Computed values

V_O defect in the interface region of a-SiO<sub>2</sub> on a-InGaZnO<sub>4</sub>, interface model 2 (5.3 Å into the amorphous SiO2 from interface 2, total charge 0, reaction: Si-Si + H2 → Si-H + H-Si) was studied in HISS (remark: one path at one site in one model; may include a change elsewhere in the stack; not checked against measurements), where its ΔE<sub>IS</sub> vs. neutral site + H<sub>2</sub>(g) equals -0.02 eV, its TS energy referenced to the separated reactants, neutral site and gas-phase H<sub>2</sub> equals 1.71 eV and its relative energy of the final state (zero: separated neutral site and H<sub>2</sub> gas molecule) equals -2.08 eV.